First-principles data

| Formula | Space group | System | Functional | Remark | Result |
|---|---|---|---|---|---|
| orthorhombic AlGa4As3Sb2 | Imm2 | P = 0.5 GPa | PBEsol | doubtful: the gap is so narrow that the bands may be inverted | directionally averaged hole effective mass (harmonic mean) 0.056 m_e |
| orthorhombic Al4PAs3 | Amm2 | - | WC | - | directionally averaged hole effective mass (harmonic mean) 0.249 m_e |
| KNaZn3O4 | Cm | +1.5% biaxial strain in the (001) plane | PBEsol | doubtful | directionally averaged hole effective mass (harmonic mean) 1.060 m_e |
| monoclinic CdClI | C2/m | - | r2SCAN+rVV10 | - | directionally averaged hole effective mass (harmonic mean) 0.864 m_e |
| tetragonal AlNaGeSe4 | I-4 | - | HSEsol | doubtful | directionally averaged hole effective mass (harmonic mean) 1.246 m_e |
| tetragonal Al2ScInN4 | I-4m2 | - | v2-sregTM | doubtful | directionally averaged hole effective mass (harmonic mean) 0.605 m_e |
| monoclinic Fe2Rb6O5 | Cm | - | r²SCAN | doubtful | directionally averaged hole effective mass (harmonic mean) 6.787 m_e |
| tetragonal AuBSe2 | I-42d | - | r2SCAN+D3(BJ)-ATM+SOC | doubtful | directionally averaged hole effective mass (harmonic mean) 0.307 m_e |
| Ga3Al5PAs7 | Pm | -1.6% uniaxial strain along [001] | r²SCAN | - | directionally averaged hole effective mass (harmonic mean) 0.237 m_e; E_strained − E_unstrained 2.582 meV/atom; longitudinal stress in uniaxial tension (+) or compression (−) -2.245 GPa |
| trigonal Bi6SeTe8 | P3m1 | - | rev-vdW-DF2 | doubtful: the gap is so narrow that the bands may be inverted | directionally averaged hole effective mass (harmonic mean) 0.104 m_e |
| monoclinic GaAuNa2F6 | C2/m | - | HLE17 | doubtful | directionally averaged hole effective mass (harmonic mean) 7.901 m_e |
| monoclinic Al2GaP3 | Cc | - | EV93 | - | directionally averaged hole effective mass (harmonic mean) 0.342 m_e |
| rhombohedral Zn6PbS7 | R3m | - | BEEF-vdW | - | directionally averaged hole effective mass (harmonic mean) 0.566 m_e |
| orthorhombic Lu2Ba2O5 | Ima2 | biaxial ε∥ = -0.75%, (100) plane | r²SCAN | doubtful | directionally averaged hole effective mass (harmonic mean) 0.891 m_e |
| orthorhombic B4NP2As | Pmm2 | - | r²SCAN | - | directionally averaged hole effective mass (harmonic mean) 0.287 m_e |
| monoclinic K2Na4I5Cl | C2/m | strained +1.2% in shear between [010] and [001] | PBEsol | - | directionally averaged hole effective mass (harmonic mean) 0.895 m_e; E_strained − E_unstrained 0.116 meV/atom; shear stress σs 0.095 GPa |
| rhombohedral Rh3Li2NaS6 | R-3 | uniaxially strained by +0.8% along [0001] | mTASK | - | directionally averaged hole effective mass (harmonic mean) 1.235 m_e |
| trigonal Ca2TeF2 | P-3m1 | - | PBEsol | doubtful | directionally averaged hole effective mass (harmonic mean) 0.569 m_e |
| orthorhombic Al2GaInCu4S8 | Amm2 | - | r²SCAN | - | directionally averaged hole effective mass (harmonic mean) 0.567 m_e |
| monoclinic C8H18N2Te4 | C2/m | P = 0.5 GPa | TASK | - | directionally averaged hole effective mass (harmonic mean) 2.272 m_e |
| rhombohedral SiGe4 | R-3m | P = 1.5 GPa | PBEsol | doubtful: the gap is so narrow that the bands may be inverted | directionally averaged hole effective mass (harmonic mean) 0.061 m_e |
| orthorhombic Cd8SeTe7 | Pmm2 | same cell size and shape as Hg8SeTe7 | LAK | - | directionally averaged hole effective mass (harmonic mean) 0.269 m_e |
| PbH3Br | Cmc21 | - | r2SCAN-L | - | directionally averaged hole effective mass (harmonic mean) 1.394 m_e |
| CsAgZnSe2 | Cmme | on the lattice of CsAuZnSe2 | r²SCAN | - | directionally averaged hole effective mass (harmonic mean) 0.775 m_e |
| orthorhombic Th4N2Sb2SO | C222 | - | LDA (VWN) | doubtful: the gap is so narrow that the bands may be inverted | directionally averaged hole effective mass (harmonic mean) 0.237 m_e |
| monoclinic Sc2Ge2O7 | C2/m | P = 9 GPa | LDA | doubtful | directionally averaged hole effective mass (harmonic mean) 1.549 m_e |
| GeP2O6F2 | P-3 | on the lattice of SnP2O6F2 | r2SCAN+D3(BJ) | doubtful | directionally averaged hole effective mass (harmonic mean) 3.126 m_e |
| HgZnO2 | R-3m | - | SCAN | doubtful | directionally averaged hole effective mass (harmonic mean) 1.252 m_e |
| Ta4Ru2NiPdSn4 | I-4 | - | r²SCAN | - | directionally averaged hole effective mass (harmonic mean) 0.549 m_e |
| KCuC2 | P4/mmm | - | MGGAC | doubtful | directionally averaged hole effective mass (harmonic mean) 1.126 m_e |
| BaP2O4H4 | Ccce | +1% uniaxial strain along [001] | rev-vdW-DF2 | - | directionally averaged hole effective mass (harmonic mean) 1.507 m_e; E_strained − E_unstrained 0.102 meV/atom; longitudinal stress in uniaxial tension (+) or compression (−) 0.442 GPa |
| RbPbRhF6 | F-43m | - | HSE06 | doubtful | directionally averaged hole effective mass (harmonic mean) 5.927 m_e |